Calculated properties

With HSE, we obtain for Al on Si's site next to Sn on Si's site in alpha-quartz SiO2 in P3221 (charge +1, spin 1, about C1 symmetry, nucleus: Si with 4 O at 1.59 to 1.68 Å, 4.39 Å from the atom with the most spin) (remark: HSE06, which gave the structure, may spread the hole too far; the isotropic part lacks core polarization) a ²⁹Si principal hyperfine coupling constant (smallest in magnitude) of 13.4 MHz, an intermediate-magnitude principal value of the ²⁹Si hyperfine tensor of 14.1 MHz and a largest-magnitude principal value of the ²⁹Si hyperfine tensor of 14.8 MHz.

Calculations on magnesium substituting for silicon next to a silicon-on-nitrogen antisite defect in β-N4Si3 in P6_3/m, #176 (charge -2, spin 1/2, on the N site with 3 Si at a mean 1.74 Å, about Cs symmetry, nucleus: Si with 4 N at 1.75 to 1.76 Å, 2.83 Å from the atom with the most spin) with HSE (remark: the isotropic part lacks core polarization) yield a ²⁹Si principal hyperfine coupling constant (smallest in magnitude) of 7.67 MHz, an intermediate-magnitude principal value of the ²⁹Si hyperfine tensor of 11.5 MHz and a largest-magnitude principal value of the ²⁹Si hyperfine tensor of 11.7 MHz.

Calculations on a substitutional gold dopant next to a substitutional bismuth dopant in diamond cubic Si in Fd-3m, #227 (charge -1, spin 1/2, about C1 symmetry, nucleus: Si with 3 Si at 2.32 Å and 1 Au at 2.35 Å, 4.13 Å from the atom with the most spin) with HSE (remark: rough, as it's sensitive to the k-mesh; the isotropic part lacks core polarization) yield a ²⁹Si principal hyperfine coupling constant (smallest in magnitude) of 21.9 MHz, an intermediate-magnitude principal value of the ²⁹Si hyperfine tensor of 22.4 MHz and a largest-magnitude principal value of the ²⁹Si hyperfine tensor of 23.8 MHz.

With HSE, we obtain for silicon substituting for hafnium next to an oxygen monovacancy in HfO2 in Pca2_1, #29 (charge -3, spin 1/2, on the O site with 3 Hf at a mean 2.10 Å, about C1 symmetry, nucleus: Si with 2 O at 1.76 to 1.79 Å and 2 Hf at 2.59 to 2.83 Å, part of the defect and with the most spin) (remark: the electron may be partly the host's own; the isotropic part lacks core polarization) a ²⁹Si principal hyperfine coupling constant (smallest in magnitude) of -178 MHz, an intermediate-magnitude principal value of the ²⁹Si hyperfine tensor of -193 MHz and a largest-magnitude principal value of the ²⁹Si hyperfine tensor of -263 MHz.

Calculations on As on Si's site next to Be on Si's site in 4H-SiC in P63mc (4H polytype, charge 0, spin 1/2, on the hexagonal site of Si and the quasi-cubic site of Si, about C1 symmetry, nucleus: Si with 4 C at 1.86 to 1.90 Å, 1.86 Å from the atom with the most spin, the 2nd highest in isotropic coupling's size of 3 such) with HSE (remark: the isotropic part lacks core polarization) yield a ²⁹Si principal hyperfine coupling constant (smallest in magnitude) of 24.9 MHz, an intermediate-magnitude principal value of the ²⁹Si hyperfine tensor of 26.0 MHz and a largest-magnitude principal value of the ²⁹Si hyperfine tensor of 27.9 MHz.

With HSE, we obtain for boron substituting for silicon next to nitrogen substituting for oxygen in hafnon (HfO4Si) (charge -1, spin 1/2, about Cs symmetry, nucleus: Si with 4 O at 1.62 to 1.63 Å, 4.12 Å from the atom with the most spin) (remark: the isotropic part lacks core polarization) a ²⁹Si principal hyperfine coupling constant (smallest in magnitude) of 0.61 MHz, an intermediate-magnitude principal value of the ²⁹Si hyperfine tensor of 1.15 MHz and a largest-magnitude principal value of the ²⁹Si hyperfine tensor of 1.27 MHz.

Calculations on Ga on Si's site next to Ga on Si's site in zinc-blende SiGe in F-43m (an ordered alloy, charge -1, spin 1/2, about C2v symmetry, nucleus: Si with 4 Ge at 2.39 to 2.41 Å, 4.58 Å from the atom with the most spin, mean of 4 alike) with HSE (remark: the cell is far too small for this state; the isotropic part lacks core polarization) yield a ²⁹Si principal hyperfine coupling constant (smallest in magnitude) of 1.48 MHz, an intermediate-magnitude principal value of the ²⁹Si hyperfine tensor of 3.87 MHz and a largest-magnitude principal value of the ²⁹Si hyperfine tensor of 4.25 MHz.

With HSE, we obtain for silicon substituting for gallium next to a gallium monovacancy in ZB AsGa (charge 0, spin 1, about C1 symmetry, nucleus: Si with 4 As at 2.36 to 2.40 Å, part of the defect, 6.11 Å from the atom with the most spin) (remark: the ground state is unsure; the isotropic part lacks core polarization) a ²⁹Si principal hyperfine coupling constant (smallest in magnitude) of -0.38 MHz, an intermediate-magnitude principal value of the ²⁹Si hyperfine tensor of -0.52 MHz and a largest-magnitude principal value of the ²⁹Si hyperfine tensor of -2.05 MHz.

Calculations on bismuth substituting for silicon in sinoite (N2OSi2) (charge 0, spin 1/2, about C1 symmetry, nucleus: Si with 1 O at 1.63 Å and 3 N at 1.68 to 1.72 Å, 4.67 Å from the atom with the most spin) with HSE (remark: the isotropic part lacks core polarization) yield a ²⁹Si principal hyperfine coupling constant (smallest in magnitude) of 7.96 MHz, an intermediate-magnitude principal value of the ²⁹Si hyperfine tensor of 9.73 MHz and a largest-magnitude principal value of the ²⁹Si hyperfine tensor of 10.2 MHz.

With HSE, we obtain for Si on Y's site next to a vacancy of Y in cubic Y2O3 in Ia-3 (charge -1, spin 1/2, on the Y site with 6 O at a mean 2.28 Å and the Y site with 6 O at a mean 2.28 Å, about C1 symmetry, nucleus: Si with 4 O at 1.65 to 1.69 Å, part of the defect, 3.04 Å from the atom with the most spin) (remark: this charge is never the stable one; the isotropic part lacks core polarization) a ²⁹Si principal hyperfine coupling constant (smallest in magnitude) of 1.57 MHz, an intermediate-magnitude principal value of the ²⁹Si hyperfine tensor of 2.87 MHz and a largest-magnitude principal value of the ²⁹Si hyperfine tensor of 2.98 MHz.

Calculations on gallium substituting for aluminum next to silicon substituting for aluminum in α-Al2O3 in R-3c, #167 (charge 0, spin 1/2, about C3 symmetry, nucleus: Si with 6 O at 1.81 to 1.82 Å, part of the defect, 2.9 Å from the atom with the most spin) with HSE (remark: this charge is never the stable one; the isotropic part lacks core polarization) yield a ²⁹Si principal hyperfine coupling constant (smallest in magnitude) of 2.41 MHz, an intermediate-magnitude principal value of the ²⁹Si hyperfine tensor of 3.83 MHz and a largest-magnitude principal value of the ²⁹Si hyperfine tensor of 3.83 MHz.